First-principles data

r2SCAN+rVV10 with HSE06 band edges predicts that a film of trigonal La₂O₃(011̄1) on Ag₂BaSnSe₄(001) has a valence offset (film less substrate) of -2.40 eV and a conduction offset (film less substrate) of 2.00 eV.
r2SCAN+rVV10 with HSE06 band edges predicts that Td-WTe₂/1L SnO (remark: this method failed a lab check: a barrier's change between two contacts, against spectra) has an electron barrier of 2.505 eV and a hole barrier of 1.484 eV.
dielectric-dependent PBE0 predicts that 4H-SiC with an a-In₀.₉Hf₀.₁O₁.₅₅ overlayer (remark: a learned potential made the glass) has a theoretical insulator gap of 3.019 eV.
r2SCAN+rVV10 gives Zr(0001) on top of orthorhombic perovskite-type LaScO₃(100) (remark: this method failed a lab check: a work of adhesion's change between two substrates) a work of separation of 2.09 J/m², a work of adhesion (at most twice the metal's surface energy) of 2.09 J/m² and a contact angle of 86 degrees.
DFT (r2SCAN) gives a film of WSi₂ on AlGaN₂(101̄0) an interface energy of 2.26 J/m².
r2SCAN with HSE06 band edges gives the interface between NbSb and a-ZrO₂ (remark: a learned potential made the glass; doubtful) a hole barrier of 3.543 eV.
r2SCAN+rVV10 predicts that MoP₂(010) on a ferroelectric orthorhombic ZrO₂(100) substrate (remark: this method failed a lab check: work of separation) has a work of separation of 0.69 J/m².
r2SCAN with HSE06 band edges gives a film of Ta on 6H-SiC(0001) (remark: this method failed its lab check) an electron barrier of 0.52 eV and a hole barrier of 2.39 eV. Measurements on Ta on SiC (4H) find a Schottky barrier for electrons of 1.1 eV ((0001) face, I-V).
DFT (r2SCAN) gives Si→N substitution at the CoSi₂(001)/Si(001) interface (0.5 ML Co model) (impurity sheet density 1.69×10¹⁴ cm⁻²) (remark: another sort of site lies lower; the contact is strongly strained; a lone dopant may differ; an idealized interface; this method failed its lab check) an energy relative to the main interface site (as an interstitial, in the interface) of -1.04 eV, an energy relative to the main interface site (in place of Co, in the interior of CoSi2) of 0.37 eV and an energy relative to the main interface site (in place of Si, in the interior of CoSi2) of 2.99 eV.
hybrid DFT (HSE06) predicts that H interstitial at the Sc₃Si₅(112̄0)/Si(001) interface (impurity sheet density 1.12×10¹⁴ cm⁻²) (remark: an idealized interface; the same calculation in r2SCAN failed its lab check) has a segregation energy (from the interior of Si) of -1.85 eV, a segregation energy (from the interior of Sc3Si5) of -0.16 eV, a partition energy (inside Sc3Si5 less inside Si) of -1.69 eV and a shift of the electron barrier (doped less clean) of 0.01 eV.
a dielectric-dependent hybrid+SOC gives the interface of BiLuO₃ with SrSnO₃ (substrate: SrSnO₃(001)) a hole barrier from the first layer into the second of 1.610 eV, a theoretical first layer's gap of 3.557 eV and a theoretical second layer's gap of 4.281 eV.
DFT (r2SCAN) gives a film of ZrIr₂ on AlSb(001) an interface energy of 0.73 J/m².